Relaxed structures from a DFT study of an O vacancy near the interface of orthorhombic Hf0.5Zr0.5O2(100) on amorphous Al2O3

They can include metastable forms and reference structures, such as a clean host or a free molecule. Learned potentials proposed many of the starting structures, and made any amorphous part.

A periodic cell (Al54Hf25O180Zr25, charge +2), relaxed in HSE06:
284
Lattice="11.3069 0 0 0.0483 11.343 0 0 0 24.4208" pbc="T T T"
O 7.124 3.96 0.05
O 6.192 1.601 0.08
O 3.644 8.154 0.137
O 7.601 8.62 0.063
O 4.537 10.744 0.122
O 1.389 3.375 0.192
O 4.716 4.486 0.214
O 8.648 6.078 0.16
O 10.086 10.046 0.391
O 8.956 2.161 0.47
O 11.151 6.458 0.493
O 1.845 10.992 0.516
Zr 6.418 11.142 0.985
Zr 4.171 6.366 1.07
Zr 1.923 1.627 1.175
Zr 8.871 4.233 1.161
Zr 11.118 8.289 1.295
Hf 1.082 5.062 1.426
Hf 5.544 3.049 1.464
Hf 7.578 7.204 1.506
Hf 3.266 9.724 1.488
Hf 9.872 0.6 1.567
O 3.793 1.826 1.811
O 8.166 10.938 1.967
O 10.654 4.051 2.075
O 1.56 8.632 2.102
O 5.944 6.182 2.221
O 9.441 7.916 2.43
O 0.415 1.134 2.502
O 2.793 5.651 2.526
O 5.094 10.229 2.493
O 7.31 3.417 2.56
O 6.067 1.224 2.7
O 3.871 8.003 2.744
O 1.626 3.402 2.795
O 8.372 5.663 2.792
O 10.557 10.279 2.873
O 0.371 6.462 3.06
O 7.1 8.548 3.087
O 2.654 10.972 3.112
O 9.395 1.782 3.198
O 4.881 3.965 3.206
Zr 4.355 0.642 3.738
Zr 8.791 9.654 3.72
Zr 11.148 2.891 3.788
Zr 2.125 7.435 3.798
Zr 6.593 5.133 3.865
Hf 7.566 1.85 4.085
Hf 3.077 4.087 4.121
Hf 9.885 6.369 4.083
Hf 5.339 8.655 4.097
Hf 0.808 10.895 4.109
O 3.194 2.031 4.634
O 7.734 11.126 4.631
O 10.023 4.344 4.668
O 5.463 6.619 4.705
O 0.963 8.866 4.662
O 0.152 1.285 5.128
O 2.416 5.829 5.124
O 9.222 8.101 5.09
O 4.695 10.397 5.128
O 6.942 3.543 5.186
O 5.815 1.305 5.372
O 1.318 3.549 5.41
O 8.105 5.832 5.381
O 3.567 8.125 5.384
O 10.381 10.371 5.442
O 8.853 2.041 5.822
O 4.355 4.308 5.838
O 11.141 6.58 5.798
O 6.643 8.871 5.795
O 2.099 11.1 5.828
Zr 1.953 1.79 6.405
Zr 8.747 4.088 6.416
Zr 4.229 6.366 6.409
Zr 11.008 8.633 6.402
Zr 6.508 10.908 6.391
Hf 9.979 0.619 6.724
Hf 5.494 2.88 6.747
Hf 0.963 5.146 6.724
Hf 7.761 7.423 6.715
Hf 3.259 9.702 6.741
O 3.783 1.731 7.302
O 10.575 4.003 7.312
O 6.076 6.275 7.263
O 1.532 8.604 7.304
O 8.31 10.841 7.316
O 0.453 1.121 7.734
O 2.73 5.674 7.71
O 7.262 3.421 7.769
O 9.521 7.96 7.76
O 5.05 10.211 7.798
O 6.141 1.161 8.037
O 1.607 3.397 8.049
O 8.44 5.679 7.994
O 3.894 7.963 8.001
O 10.639 10.211 8.033
O 0.377 6.309 8.445
O 9.403 1.782 8.484
O 4.903 3.993 8.489
O 7.168 8.53 8.454
O 2.691 10.824 8.493
Zr 4.385 0.589 9.038
Zr 11.108 2.868 9.042
Zr 6.618 5.164 9.016
Zr 2.114 7.395 8.997
Zr 8.841 9.724 9.069
Hf 9.879 6.402 9.343
Hf 0.825 10.825 9.289
Hf 7.603 1.861 9.415
Hf 3.097 4.012 9.357
Hf 5.381 8.586 9.395
O 5.376 6.547 9.835
O 3.203 1.976 9.936
O 0.931 8.821 9.92
O 10.092 4.383 10.013
O 7.719 11.182 9.982
O 2.437 5.74 10.24
O 0.19 1.198 10.304
O 7.014 3.594 10.368
O 9.286 8.128 10.411
O 4.738 10.345 10.513
O 8.067 5.886 10.554
O 10.3 10.446 10.629
O 5.744 1.353 10.713
O 1.312 3.479 10.704
O 3.518 8.072 10.651
O 6.766 8.911 11.018
O 8.891 2.047 11.172
O 4.356 4.254 11.228
O 11.113 6.637 11.169
O 2.101 10.933 11.182
Zr 1.877 1.569 11.515
Zr 4.087 6.288 11.622
Zr 11.04 8.769 11.628
Zr 8.633 4.166 11.651
Zr 6.514 10.879 11.693
Hf 0.785 5.069 11.837
Hf 7.859 7.428 11.946
Hf 3.379 9.558 12.083
Hf 10.011 0.627 12.157
Hf 5.342 2.751 12.199
O 5.894 6.836 12.346
O 3.416 1.996 12.74
O 10.466 4.146 12.661
O 2.317 5.927 12.734
O 8.424 10.714 12.71
O 1.484 8.556 12.771
O 0.387 1.657 12.924
O 7.1 3.422 12.995
O 8.349 5.733 13.111
O 9.648 8.112 13.12
O 11.09 10.364 13.114
O 6.092 0.935 13.213
O 5.184 9.802 13.198
O 3.793 7.714 13.391
Al 5.598 7.854 13.849
O 7.364 8.271 13.831
O 9.431 2.007 13.927
Al 10.969 2.993 13.938
O 2.846 10.47 13.877
O 1.37 3.873 13.969
Al 2.084 7.201 13.993
O 4.402 3.795 14.135
Al 8.642 9.53 14.059
Al 2.887 2.882 14.184
Al 1.185 9.928 14.159
Al 7.929 2.766 14.384
O 0.267 6.405 14.511
Al 7.649 5.75 14.71
Al 10.105 7.359 14.714
Al 6.388 0.364 14.837
O 5.916 6.105 14.806
Al 4.185 9.988 14.974
Al 4.486 5.17 15.157
O 1.586 8.438 15.254
O 7.745 10.558 15.267
Al 0.916 4.981 15.387
O 2.775 5.877 15.351
O 9.971 9.046 15.415
O 7.015 1.83 15.514
O 2.393 2.039 15.542
O 8.079 4.185 15.466
O 5.192 8.53 15.468
O 10.788 3.899 15.598
O 0.755 10.959 15.633
O 8.833 6.642 15.764
O 5.059 11.328 15.812
Al 1.681 0.857 16.486
O 3.205 9.958 16.517
Al 10.967 9.969 16.552
Al 9.397 4.103 16.673
O 4.388 4.871 16.936
Al 2.183 8.644 16.901
Al 6.008 8.18 16.963
Al 8.171 10.315 16.952
Al 7.337 2.031 17.204
O 1.192 5.235 17.219
Al 2.906 5.755 17.227
O 9.081 2.443 17.331
O 7.773 8.625 17.331
O 6.487 6.465 17.442
O 9.783 10.926 17.424
Al 4.333 11.007 17.484
Al 8.238 6.854 17.618
O 0.482 1.346 17.738
O 0.619 9.048 17.738
O 7.303 0.33 17.772
O 3.057 7.395 17.797
O 2.789 0.617 17.864
O 6.452 3.267 17.915
Al 5.826 4.842 17.933
O 5.292 9.432 17.927
O 9.186 5.337 17.994
Al 10.114 1.237 18.125
O 5.03 0.277 19.031
Al 0.934 5.484 18.961
Al 1.632 1.006 19.149
O 2.76 5.283 19.327
Al 6.867 0.11 19.481
O 1.118 7.122 19.483
Al 0.339 8.696 19.494
O 7.998 6.84 19.646
Al 4.987 9.244 19.62
O 1.647 2.771 19.747
O 5.774 4.965 19.694
O 10.204 1.972 19.784
O 10.965 4.643 19.803
Al 3.054 7.314 19.81
O 3.195 9.213 19.847
Al 9.135 5.143 19.93
O 4.965 7.483 19.853
O 0.534 10.917 19.868
O 8.682 0.109 20.104
O 9.957 8.836 20.06
O 8.169 3.708 20.221
O 6.798 1.662 20.328
O 4.442 2.822 20.319
Al 3.017 3.794 20.291
Al 6.32 6.486 20.335
O 6.397 10.009 20.36
O 2.713 0.546 20.54
Al 4.421 1.068 20.471
Al 0.064 3.068 20.464
Al 6.287 3.4 20.466
Al 8.573 1.951 20.633
Al 10.17 10.584 20.669
Al 2.134 10.249 20.878
Al 8.981 7.697 21.146
O 0.969 8.927 21.167
O 9.376 5.985 21.504
O 3.073 7.143 21.801
O 5.013 0.295 21.972
O 2.498 4.249 21.951
O 7.799 8.724 21.993
O 6.497 6.261 22.052
Al 6.348 10.287 22.123
O 0.223 2.669 22.153
O 6.271 3.539 22.266
O 8.737 2.071 22.386
O 0.507 6.307 22.44
O 10.321 10.543 22.404
Al 0.316 8.056 22.519
O 5.348 8.861 22.548
O 2.885 10.084 22.481
Al 2.165 5.868 22.671
Al 3.659 8.519 22.844
O 9.893 7.953 22.862
Al 1.787 2.945 22.964
Al 6.659 7.764 23.104
Al 3.699 0.146 23.178
Al 10.078 5.965 23.308
O 2.765 1.594 23.407
Al 10.173 2.435 23.447
Al 7.31 2.496 23.412
Al 6.083 4.988 23.411
Al 8.863 9.57 23.426
O 7.44 10.848 23.414
O 10.049 4.196 23.768
O 0.828 8.92 23.91
Al 0.255 10.654 23.866
O 11.129 1.066 24.258
O 5.933 6.671 24.303
O 2.445 5.81 24.384

A periodic cell (Al54Hf25O180Zr25, charge +1, net moment 1 μB), relaxed in HSE06:
284
Lattice="11.3069 0 0 0.0483 11.343 0 0 0 24.4208" pbc="T T T"
O 6.198 1.597 0.11
O 7.131 3.973 0.076
O 3.635 8.169 0.127
O 7.576 8.655 0.118
O 4.506 10.764 0.104
O 1.406 3.389 0.199
O 4.713 4.494 0.254
O 8.682 6.085 0.256
O 10.095 10.084 0.385
O 8.945 2.157 0.486
O 1.829 10.995 0.532
O 11.178 6.487 0.551
Zr 6.418 11.123 0.983
Zr 4.164 6.389 1.086
Zr 1.922 1.639 1.167
Zr 8.869 4.223 1.212
Zr 11.115 8.357 1.263
Hf 5.54 3.042 1.486
Hf 1.099 5.061 1.45
Hf 7.569 7.205 1.538
Hf 3.263 9.731 1.476
Hf 9.878 0.612 1.57
O 3.792 1.822 1.818
O 8.172 10.945 1.971
O 10.663 4.059 2.11
O 1.554 8.617 2.092
O 5.936 6.179 2.262
O 9.469 7.917 2.439
O 0.423 1.139 2.513
O 2.814 5.643 2.544
O 5.097 10.219 2.476
O 7.308 3.408 2.582
O 6.067 1.212 2.711
O 3.868 8.002 2.74
O 1.638 3.397 2.8
O 8.366 5.661 2.832
O 10.576 10.273 2.858
O 0.403 6.405 3.12
O 7.114 8.55 3.113
O 2.66 10.955 3.12
O 9.402 1.786 3.208
O 4.887 3.944 3.232
Zr 4.356 0.638 3.739
Zr 8.812 9.653 3.724
Zr 11.16 2.892 3.801
Zr 2.124 7.428 3.805
Zr 6.591 5.129 3.891
Hf 7.569 1.841 4.093
Hf 3.083 4.084 4.133
Hf 9.899 6.362 4.089
Hf 5.34 8.649 4.099
Hf 0.816 10.895 4.108
O 3.196 2.023 4.638
O 7.74 11.118 4.632
O 10.026 4.337 4.683
O 5.462 6.622 4.721
O 0.963 8.862 4.658
O 0.158 1.28 5.135
O 2.425 5.828 5.142
O 9.226 8.097 5.095
O 4.7 10.391 5.121
O 6.948 3.532 5.2
O 5.817 1.296 5.372
O 1.326 3.546 5.413
O 8.105 5.826 5.39
O 3.568 8.123 5.384
O 10.381 10.367 5.426
O 8.856 2.031 5.823
O 4.363 4.305 5.844
O 11.141 6.577 5.816
O 6.639 8.865 5.8
O 2.102 11.092 5.829
Zr 1.96 1.785 6.412
Zr 8.755 4.085 6.421
Zr 4.231 6.366 6.418
Zr 11.014 8.631 6.403
Zr 6.515 10.899 6.391
Hf 9.988 0.614 6.72
Hf 0.969 5.144 6.731
Hf 7.769 7.42 6.714
Hf 3.262 9.696 6.742
Hf 5.502 2.873 6.751
O 3.79 1.72 7.298
O 10.589 3.991 7.305
O 6.081 6.27 7.262
O 1.538 8.594 7.301
O 8.321 10.829 7.306
O 0.463 1.113 7.732
O 2.741 5.661 7.722
O 7.271 3.411 7.771
O 9.529 7.956 7.758
O 5.054 10.203 7.793
O 6.148 1.15 8.028
O 1.617 3.388 8.048
O 8.452 5.674 7.975
O 3.895 7.957 8
O 10.653 10.204 8.018
O 0.39 6.302 8.444
O 7.173 8.523 8.447
O 9.415 1.768 8.471
O 4.909 3.985 8.486
O 2.697 10.819 8.489
Zr 4.395 0.579 9.036
Zr 11.116 2.861 9.043
Zr 6.626 5.165 9.007
Zr 2.123 7.388 9.007
Zr 8.85 9.718 9.063
Hf 9.887 6.398 9.336
Hf 0.832 10.822 9.287
Hf 7.614 1.853 9.406
Hf 3.103 4.016 9.357
Hf 5.385 8.582 9.396
O 5.376 6.541 9.829
O 3.221 1.977 9.932
O 0.95 8.818 9.915
O 10.072 4.371 9.971
O 7.723 11.171 9.964
O 2.44 5.738 10.245
O 0.209 1.194 10.296
O 7.005 3.588 10.352
O 9.299 8.125 10.398
O 8.066 5.892 10.509
O 4.743 10.342 10.504
O 10.317 10.435 10.605
O 5.755 1.344 10.696
O 1.318 3.478 10.699
O 3.528 8.071 10.664
O 6.763 8.905 10.994
O 8.898 2.037 11.136
O 4.353 4.254 11.225
O 11.123 6.622 11.16
O 2.119 10.935 11.184
Zr 1.901 1.569 11.514
Zr 8.639 4.168 11.612
Zr 4.099 6.29 11.635
Zr 11.06 8.761 11.625
Zr 6.518 10.868 11.687
Hf 0.824 5.07 11.859
Hf 7.867 7.434 11.926
Hf 10.019 0.612 12.134
Hf 3.383 9.555 12.11
Hf 5.354 2.747 12.164
O 5.895 6.837 12.346
O 10.468 4.125 12.609
O 3.452 1.991 12.741
O 2.351 5.965 12.725
O 8.439 10.7 12.668
O 1.487 8.549 12.795
O 0.406 1.618 12.901
O 7.099 3.414 12.947
O 8.31 5.715 13.028
O 9.657 8.102 13.079
O 11.105 10.362 13.09
O 6.122 0.945 13.191
O 5.183 9.834 13.189
O 3.805 7.74 13.433
O 1.412 3.874 13.832
O 7.358 8.312 13.769
O 9.436 1.968 13.858
Al 10.998 2.963 13.861
Al 5.617 7.824 13.871
O 2.844 10.448 13.908
Al 2.093 7.188 14.04
Al 8.652 9.538 14.041
Al 2.916 2.9 14.171
O 4.402 3.832 14.194
Al 1.172 9.924 14.186
Al 7.919 2.703 14.306
O 0.289 6.362 14.456
Al 7.63 5.704 14.637
Al 10.172 7.381 14.663
Al 6.361 0.358 14.82
O 5.906 6.09 14.814
Al 4.19 9.941 14.996
Al 4.427 5.213 15.245
O 7.765 10.605 15.222
O 8.141 4.146 15.34
Al 1.009 4.943 15.343
O 1.539 8.429 15.298
O 10.014 9.082 15.342
O 2.719 5.867 15.361
O 6.995 1.831 15.479
O 2.337 2.096 15.524
O 10.886 3.797 15.479
O 5.253 8.521 15.481
O 8.811 6.685 15.552
O 0.756 10.972 15.648
O 5.044 11.314 15.806
Al 1.655 0.903 16.487
Al 9.472 3.981 16.481
O 3.233 9.885 16.539
Al 10.969 9.955 16.568
Al 8.178 10.387 16.914
O 4.386 5.026 17.036
Al 6.117 8.17 16.967
Al 2.152 8.63 16.96
Al 7.341 2.064 17.159
O 9.102 2.407 17.243
O 1.153 5.074 17.208
O 7.812 8.709 17.233
O 6.738 6.483 17.448
Al 8.584 6.986 17.369
O 9.792 10.951 17.414
Al 4.325 10.976 17.485
O 9.579 5.317 17.636
Al 2.807 5.679 17.593
O 7.312 0.378 17.767
O 2.78 0.613 17.84
O 0.487 1.401 17.752
O 6.51 3.356 17.81
O 0.651 9.164 17.812
Al 5.91 4.936 17.935
O 2.93 7.4 17.94
O 5.339 9.41 17.921
Al 10.121 1.25 18.12
Al 11.198 5.512 18.419
O 5.038 0.25 19.02
Al 1.643 1.049 19.167
O 0.545 6.836 19.232
O 3.014 5.42 19.433
Al 0.099 8.446 19.384
Al 6.878 0.116 19.474
Al 5.058 9.263 19.617
O 5.828 4.957 19.705
O 10.147 1.983 19.77
O 1.629 2.823 19.764
O 10.679 4.588 19.869
O 8.103 6.664 19.888
Al 3.273 7.256 19.859
O 5.112 7.5 19.854
O 3.303 9.178 19.911
O 0.541 11.084 19.979
O 8.661 0.122 20.144
O 9.869 8.887 20.174
O 6.743 1.659 20.336
O 4.402 2.844 20.333
O 8.08 3.684 20.33
Al 2.988 3.881 20.295
Al 0.025 3.083 20.447
Al 9.031 5.112 20.382
Al 6.383 6.443 20.395
O 6.442 10.027 20.381
O 2.756 0.529 20.502
Al 4.438 1.078 20.455
Al 6.219 3.394 20.528
Al 8.539 1.932 20.658
Al 10.199 10.628 20.675
Al 2.096 10.218 20.776
O 0.976 8.795 20.953
Al 8.974 7.686 21.262
O 3.101 7.143 21.809
O 9.306 5.977 21.852
O 5 0.295 21.973
O 2.485 4.271 21.981
O 6.408 6.244 22.125
O 7.759 8.696 22.058
Al 6.336 10.303 22.133
O 0.193 2.698 22.151
O 6.222 3.518 22.325
O 8.728 2.087 22.413
Al 0.314 8.112 22.441
O 2.801 10.091 22.441
O 10.367 10.582 22.409
O 0.503 6.359 22.486
O 5.322 8.889 22.574
Al 2.155 5.89 22.682
Al 3.624 8.553 22.83
O 9.912 8.042 22.92
Al 1.765 2.956 22.954
Al 3.653 0.139 23.137
Al 6.613 7.78 23.148
O 2.727 1.589 23.402
Al 7.307 2.499 23.448
Al 8.855 9.582 23.446
O 7.443 10.863 23.415
Al 10.173 2.452 23.464
Al 6.057 4.981 23.454
Al 10.134 5.986 23.464
Al 0.271 10.689 23.839
O 10.094 4.196 23.866
O 0.845 8.95 23.855
O 11.141 1.098 24.275
O 2.449 5.826 24.403
O 5.951 6.688 24.377

A periodic cell (Al54Hf25O180Zr25, charge +1, net moment 1 μB), relaxed in HSE06:
284
Lattice="11.3069 0 0 0.0483 11.343 0 0 0 24.4208" pbc="T T T"
O 7.115 3.957 0.036
O 6.191 1.599 0.08
O 3.62 8.16 0.124
O 7.557 8.646 0.093
O 4.5 10.757 0.102
O 1.384 3.377 0.186
O 4.706 4.487 0.222
O 8.633 6.088 0.163
O 10.08 10.045 0.399
O 8.98 2.174 0.501
O 11.142 6.449 0.5
O 1.821 10.983 0.52
Zr 6.412 11.125 0.958
Zr 4.152 6.372 1.063
Zr 1.915 1.624 1.158
Zr 8.866 4.236 1.151
Zr 11.108 8.29 1.257
Hf 1.075 5.058 1.423
Hf 5.539 3.043 1.464
Hf 7.563 7.202 1.507
Hf 3.254 9.726 1.475
Hf 9.869 0.602 1.566
O 3.783 1.824 1.808
O 8.155 10.947 1.964
O 10.646 4.054 2.08
O 1.545 8.617 2.084
O 5.931 6.18 2.23
O 9.444 7.917 2.424
O 0.415 1.137 2.502
O 2.791 5.646 2.522
O 5.088 10.222 2.475
O 7.304 3.416 2.557
O 6.058 1.222 2.7
O 3.86 8.002 2.739
O 1.621 3.402 2.794
O 8.366 5.664 2.795
O 10.55 10.287 2.882
O 0.374 6.44 3.075
O 7.098 8.545 3.095
O 2.65 10.961 3.113
O 9.396 1.778 3.211
O 4.878 3.957 3.21
Zr 4.35 0.638 3.73
Zr 8.788 9.652 3.713
Zr 11.145 2.891 3.785
Zr 2.115 7.433 3.792
Zr 6.589 5.13 3.864
Hf 7.561 1.846 4.08
Hf 3.073 4.085 4.118
Hf 9.883 6.368 4.078
Hf 5.332 8.652 4.091
Hf 0.803 10.896 4.108
O 3.193 2.027 4.632
O 7.734 11.123 4.631
O 10.022 4.343 4.671
O 5.459 6.619 4.706
O 0.962 8.865 4.658
O 0.153 1.286 5.13
O 2.417 5.829 5.123
O 9.222 8.102 5.088
O 4.696 10.395 5.12
O 6.943 3.539 5.184
O 5.814 1.301 5.373
O 1.321 3.549 5.412
O 8.103 5.831 5.38
O 3.566 8.125 5.384
O 10.387 10.37 5.449
O 8.85 2.038 5.825
O 4.355 4.306 5.838
O 11.14 6.58 5.801
O 6.64 8.869 5.795
O 2.101 11.099 5.829
Zr 1.954 1.789 6.407
Zr 8.749 4.087 6.414
Zr 4.23 6.366 6.408
Zr 11.011 8.632 6.404
Zr 6.511 10.905 6.39
Hf 9.981 0.619 6.726
Hf 5.496 2.879 6.746
Hf 0.964 5.147 6.725
Hf 7.764 7.424 6.713
Hf 3.261 9.701 6.742
O 3.784 1.73 7.304
O 10.579 4.001 7.31
O 6.079 6.274 7.26
O 1.534 8.603 7.305
O 8.313 10.838 7.317
O 0.457 1.12 7.734
O 2.733 5.674 7.71
O 7.263 3.421 7.765
O 9.525 7.959 7.76
O 5.052 10.212 7.796
O 6.143 1.161 8.039
O 8.446 5.679 7.99
O 3.897 7.964 8.002
O 10.642 10.21 8.039
O 1.61 3.398 8.055
O 0.383 6.309 8.446
O 9.408 1.782 8.483
O 4.905 3.993 8.488
O 7.172 8.529 8.45
O 2.694 10.823 8.495
Zr 4.389 0.587 9.043
Zr 11.111 2.869 9.047
Zr 6.626 5.165 9.014
Zr 2.121 7.393 9.003
Zr 8.845 9.721 9.077
Hf 9.885 6.399 9.346
Hf 0.829 10.823 9.295
Hf 7.609 1.859 9.417
Hf 3.103 4.012 9.363
Hf 5.388 8.585 9.399
O 5.381 6.546 9.83
O 3.208 1.976 9.941
O 0.944 8.821 9.925
O 10.087 4.379 10.004
O 7.727 11.183 9.98
O 2.449 5.742 10.243
O 0.2 1.2 10.303
O 7.024 3.596 10.358
O 9.303 8.126 10.414
O 8.072 5.891 10.546
O 4.747 10.342 10.511
O 10.313 10.444 10.634
O 5.75 1.352 10.715
O 1.317 3.485 10.715
O 3.528 8.071 10.658
O 6.786 8.912 11.006
O 8.899 2.042 11.166
O 4.367 4.252 11.227
O 11.128 6.63 11.17
O 2.113 10.935 11.19
Zr 1.879 1.569 11.524
Zr 4.101 6.289 11.628
Zr 11.057 8.768 11.642
Zr 8.634 4.168 11.651
Zr 6.52 10.873 11.697
Hf 0.801 5.071 11.864
Hf 7.877 7.429 11.952
Hf 3.385 9.553 12.101
Hf 10.014 0.625 12.164
Hf 5.342 2.746 12.206
O 5.904 6.854 12.336
O 3.42 1.994 12.748
O 10.467 4.144 12.656
O 2.348 5.926 12.739
O 8.439 10.704 12.704
O 1.496 8.548 12.788
O 0.387 1.658 12.927
O 7.104 3.407 12.98
O 8.334 5.725 13.094
O 9.674 8.102 13.126
O 11.111 10.367 13.115
O 6.1 0.928 13.214
O 5.195 9.801 13.187
O 3.808 7.717 13.407
O 7.383 8.28 13.825
O 9.426 2.002 13.917
Al 10.965 2.994 13.939
Al 5.619 7.846 13.86
O 2.856 10.455 13.895
O 1.376 3.873 13.952
Al 2.104 7.188 14.021
O 4.416 3.799 14.134
Al 8.667 9.532 14.069
Al 2.897 2.891 14.189
Al 1.19 9.922 14.19
Al 7.924 2.762 14.381
O 0.308 6.394 14.483
Al 7.68 5.766 14.722
Al 10.164 7.373 14.735
Al 6.394 0.363 14.844
O 5.94 6.112 14.786
Al 4.2 9.969 14.992
Al 4.513 5.179 15.162
O 1.586 8.428 15.283
O 7.778 10.586 15.258
O 8.079 4.182 15.445
Al 0.933 4.971 15.389
O 2.801 5.861 15.362
O 10.011 9.069 15.399
O 6.993 1.843 15.514
O 2.39 2.047 15.54
O 5.232 8.531 15.474
O 10.788 3.901 15.582
O 8.895 6.631 15.736
O 0.769 10.951 15.661
O 5.068 11.32 15.814
Al 1.681 0.871 16.5
O 3.223 9.939 16.525
Al 10.989 9.949 16.595
Al 9.386 4.087 16.665
O 4.466 4.901 16.933
Al 2.197 8.637 16.937
Al 8.199 10.342 16.949
Al 6.075 8.178 16.969
Al 7.342 2.033 17.203
O 1.216 5.193 17.195
O 9.09 2.412 17.279
Al 2.945 5.709 17.278
O 7.797 8.672 17.306
O 6.606 6.489 17.434
O 9.81 10.935 17.439
Al 4.34 10.995 17.491
O 0.494 1.387 17.74
Al 8.43 6.926 17.652
O 7.324 0.339 17.777
O 3.062 7.374 17.807
O 0.668 9.088 17.806
O 2.793 0.615 17.865
O 6.474 3.265 17.942
Al 5.927 4.881 17.917
O 5.303 9.413 17.927
O 9.086 5.225 18.007
Al 10.129 1.251 18.126
Al 0.916 5.434 18.924
O 5.058 0.273 19.014
Al 1.643 1.035 19.169
O 2.777 5.21 19.244
Al 0.111 8.394 19.395
Al 6.894 0.102 19.487
O 1.189 7.03 19.525
Al 4.989 9.246 19.617
O 5.769 4.973 19.679
O 7.96 6.841 19.711
O 10.153 2.028 19.758
O 1.636 2.774 19.772
O 10.952 4.637 19.811
Al 3.048 7.35 19.798
O 3.201 9.229 19.842
Al 9.117 5.148 19.924
O 4.948 7.486 19.868
O 0.527 11.142 19.982
O 8.69 0.125 20.136
O 9.855 8.882 20.114
O 6.78 1.655 20.344
O 4.444 2.818 20.312
O 8.142 3.718 20.265
Al 3.02 3.787 20.278
Al 6.293 6.481 20.349
Al 6.276 3.404 20.44
O 6.402 10.005 20.362
O 2.763 0.54 20.522
Al 4.453 1.062 20.457
Al 0.043 3.062 20.466
Al 8.558 1.96 20.643
Al 10.211 10.601 20.679
Al 2.058 10.257 20.799
O 0.857 8.931 21.022
Al 8.912 7.69 21.145
O 9.361 5.986 21.522
O 3.042 7.163 21.797
O 2.485 4.265 21.939
O 5.012 0.287 21.974
O 7.754 8.72 22.031
O 6.44 6.265 22.075
Al 6.339 10.279 22.12
O 0.2 2.676 22.159
O 6.226 3.545 22.256
O 8.714 2.076 22.405
O 0.482 6.341 22.438
Al 0.272 8.097 22.448
O 2.806 10.086 22.438
O 10.307 10.54 22.425
O 5.307 8.876 22.558
Al 2.136 5.887 22.659
Al 3.61 8.541 22.827
Al 1.774 2.952 22.948
O 9.863 7.961 22.884
Al 3.658 0.134 23.13
Al 6.611 7.776 23.121
Al 10.065 5.98 23.296
O 2.74 1.59 23.4
Al 7.258 2.507 23.375
Al 6.06 4.99 23.41
Al 8.849 9.567 23.427
O 7.427 10.853 23.416
Al 10.158 2.442 23.455
O 10.042 4.207 23.774
O 0.815 8.92 23.862
Al 0.243 10.657 23.852
O 11.124 1.068 24.258
O 5.921 6.676 24.329
O 2.433 5.811 24.376
